First-principles data

* Ti3TaRu4 [P4/mmm], (110) surface, 4.3 Å film: PET-MAD-S 1.6 (machine-learned potential) γ$_{surf}$ 2.5 J/m^2
* Zr3Si2 [P4/mbm]: SG4 mean atomic volume 18 Å^3/atom
* hexagonal Laves phase HfFe$_{2}$, Ti substitutional on Hf, substituted fraction x = 1/12: DFT-PBEsol (remark: doubtful) substitution energy 0.1 eV
* Co-Sn compound CoSn$_{2}$ [#140], Rh substitutional on Co, substituted fraction x = 1/8: DFT-HSE06 density of states within about 0.4 eV of the Fermi energy 0.315 states/eV per atom
* SrAgBiSe3 [P21/m], (010) surface, 4.2 Å film: DFT (LDA) ionization potential 5.3 eV
* Au-Cu-Bi compound Au$_{5}$CuBi$_{4}$ [#79], (110) surface, thickness t = 12.1 Å: DFT-HSE06 (remark: doubtful: it includes the strain energy of another functional's geometry) γ$_{surf}$ 0.4 J/m^2
* uranium rhenium boride (UReB$_{3}$) [#194], Sr substitutional on U, substituted fraction x = 1/6: DFT-PBEsol substitution energy 3.3 eV
* Ba-Ca-Zn compound BaCa$_{2}$Zn$_{11}$ [#71]: DFT-HSE06 E$_{form}$ -0.2 eV per atom
* MoO$_{2}$Cl$_{2}$ [#26], 2D sheet, 1-layer-thick film: HISS+SOC calculated band gap E$_{g}$ 3.7 eV
* lanthanum rhodium platinum phosphide (La$_{2}$RhPtP$_{2}$) [#187]: SevenNet-l3i5 (machine-learned potential) Voigt–Reuss–Hill shear modulus 29.90 GPa, VRH Young's modulus 82.43 GPa, elastic tensor component C$_{11}$ 183.5 GPa, elastic tensor component C$_{12}$ 137.6 GPa, elastic tensor component C$_{13}$ 74.37 GPa, elastic tensor component C$_{33}$ 128.1 GPa
* Ti-Nb-Zn compound Ti$_{2}$NbZn [#123]: DFT-HSE06 density of states within about 0.4 eV of the Fermi energy 0.707 states/eV per atom
* L12 ScGa$_{3}$ [#221], Sn substitutional on Ga, substituted fraction x = 1/24: DFT-HSE06 (remark: doubtful) density of states within about 0.4 eV of the Fermi energy 0.297 states/eV per atom